DFT results

crystal & space group & system & functional & QTAIM charge of a single O atom 3.7 Å away from the defect centre [e] & QTAIM charge of a single O atom 4.1 Å away from the defect centre [e] \\
\hline
monoclinic HfO2 & P21/c & Mg on Hf's site next to interstitial Cu, charge -3 & r2SCAN & -1.35 & -1.36 \\